Computed values

WV2O6 in C2, no spin
functional: LDA
remark: doubtful: it includes the strain energy of another functional's geometry
energy relative to the solution obtained from ferromagnetic initial spins: -92.94 meV per V atom

ZrVSi2O7 in C2, no spin
functional: mBEEF
remark: doubtful: it includes the strain energy of another functional's geometry
energy relative to the solution obtained from ferromagnetic initial spins: 2325 meV per V atom

VSe2 in P-3m1, spins alternating (10-10) planes
functional: MS-PBEl
remark: doubtful: it includes the strain energy of another functional's geometry
energy relative to the solution obtained from ferromagnetic initial spins: 21.13 meV per V atom

VPbS₃ in #36, spins alternating (001) planes
functional: LC-ωPBE
remark: doubtful: it includes the strain energy of another functional's geometry
energy relative to the solution obtained from ferromagnetic initial spins: 6.96 meV per V atom